IrSi in No. 62, free-standing 1.25 nm thick (101) film, slab of 18 atomic planes cleaved to leave Ir 0.21 Å above the underlying Si plane on each face, conduction along [10-1] at 300 K
functional: RPBE on rescaled r²SCAN geometries
remark: not checked against measurements; functionals differ widely on its moments
ballistic-limit G/W (chemical potential shift Δμ = -0.2 eV): 6.04 G₀/nm
ballistic-limit G/W (chemical potential shift Δμ = -0.1 eV): 5.07 G₀/nm
ballistic-limit G/W (chemical potential shift Δμ = +0.1 eV): 3.26 G₀/nm
ballistic-limit G/W (chemical potential shift Δμ = +0.2 eV): 3.18 G₀/nm

Pt in No. 225, free-standing 0.68 nm thick (111) film, 3 atomic layers thick, top surface covered by an ordered nitrogen overlayer at 7.5 atoms nm⁻², T = 300 K, current ∥ [1-21]
functional: PBEsol + non-self-consistent spin-orbit coupling
remark: not checked against measurements
ballistic conductance per unit width: 8.31 G₀/nm
ballistic conductance normalised to cross-sectional area: 0.949 ×10¹⁵ S/m²
area-normalized ballistic conductance relative to bulk: 0.535
electrical conductivity normalized to the bulk value for the same constant relaxation time: 0.395
ballistic conductance relative to the clean film along the same crystal direction: 0.609